Pbam Ru5Si3(100) on Fd-3m Ge(100), fit 3; r2SCAN+rVV10; closest atomic contact across the interface: 2.36 Å; interface dipole potential: -0.0782 eV
tetragonal TiAlN<sub>2</sub>(001) [rock salt (100)]/rock-salt LiF(100) junction, coincidence cell 2; r2SCAN+rVV10; closest atomic contact across the interface: 2.79 Å; interface dipole potential: 0.447 eV
rutile RuO<sub>2</sub>(100)/trirutile ZnSb<sub>2</sub>O<sub>6</sub>(100) junction; r2SCAN+rVV10; closest atomic contact across the interface: 1.99 Å; interface dipole potential: -1.25 eV
Fm-3m Ag(110) on Pbcn CaB2O4(001); r2SCAN+rVV10; closest atomic contact across the interface: 2.45 Å; interface dipole potential: 1.07 eV
TiSi<sub>2</sub>(021) (Cmcm)/zinc-blende AlSb(110) junction; r2SCAN+rVV10; closest atomic contact across the interface: 2.41 Å; interface dipole potential: 0.643 eV
P-3m1 TiTe2(0001) on P63/mmc MoTe2(0001); r2SCAN+rVV10; closest atomic contact across the interface: 3.75 Å; interface dipole potential: 0.166 eV
rhombohedral CdCN<sub>2</sub>(01-12)/cubic C(100) junction; r2SCAN+rVV10; closest atomic contact across the interface: 1.43 Å; interface dipole potential: -0.938 eV
hexagonal MnAs(10-11)/hexagonal Li<sub>3</sub>P(0001) junction; r2SCAN+rVV10; closest atomic contact across the interface: 2.42 Å; interface dipole potential: 1.27 eV
P63/mmc Zr(0001) on P63mc AlN(0001)B, fit 4; r2SCAN+rVV10; closest atomic contact across the interface: 2.45 Å; interface dipole potential: 0.613 eV
Im-3m Cs(110) on R-3m B(11-20), fit 2; r2SCAN+rVV10; closest atomic contact across the interface: 2.97 Å; interface dipole potential: -1.88 eV
fcc Pt(111)/tetragonal BaHI(001) junction; r2SCAN+rVV10; closest atomic contact across the interface: 2.63 Å; interface dipole potential: 1.03 eV
spinel ZnCr<sub>2</sub>O<sub>4</sub>(111)/trigonal GeO<sub>2</sub>(10-10) junction; r2SCAN+rVV10; closest atomic contact across the interface: 1.80 Å
I4/mcm FeSn2(110) on P-31m PbSb2O6(11-20); r2SCAN+rVV10; closest atomic contact across the interface: 1.95 Å; interface dipole potential: -0.676 eV
trigonal Ag<sub>2</sub>F(01-11)/cubic NaCl(100) junction; r2SCAN+rVV10; closest atomic contact across the interface: 2.23 Å; interface dipole potential: 0.665 eV
Fm-3m Ir(100) on Fm-3m SrO(100); r2SCAN+rVV10; closest atomic contact across the interface: 1.98 Å; interface dipole potential: 2.82 eV
Cmcm ScSi(111) on C2/m Ni3Sn4(100); r2SCAN+rVV10; closest atomic contact across the interface: 2.20 Å
tetragonal ZrS(001)/cubic CaS(100) junction; r2SCAN+rVV10; closest atomic contact across the interface: 3.02 Å; interface dipole potential: 0.195 eV
TiSi<sub>2</sub>(111) (Fddd)/tetragonal SnO<sub>2</sub>(110) junction; r2SCAN+rVV10; closest atomic contact across the interface: 1.72 Å; interface dipole potential: -1.43 eV
monoclinic Pd<sub>7</sub>Se<sub>2</sub>(001)/hexagonal ZnO(11-20) junction; r2SCAN+rVV10; closest atomic contact across the interface: 2.08 Å; interface dipole potential: -0.260 eV
bcc Li(100)/cubic CaO(100) junction; r2SCAN+rVV10; closest atomic contact across the interface: 1.96 Å; interface dipole potential: 2.33 eV
L12 ThRh<sub>3</sub>(100)/cubic CaS(100) junction; r2SCAN+rVV10; closest atomic contact across the interface: 2.57 Å; interface dipole potential: 2.43 eV
orthorhombic SrSnO<sub>3</sub>(010)/cubic C(100) junction; r2SCAN+rVV10; closest atomic contact across the interface: 1.23 Å
Fm-3m ScS(100) on F-43m ZnS(110); r2SCAN+rVV10; closest atomic contact across the interface: 2.59 Å; interface dipole potential: -1.45 eV
P4/nmm PbBrF(001) on F-43m SiC(100), fit 2; r2SCAN+rVV10; closest atomic contact across the interface: 2.31 Å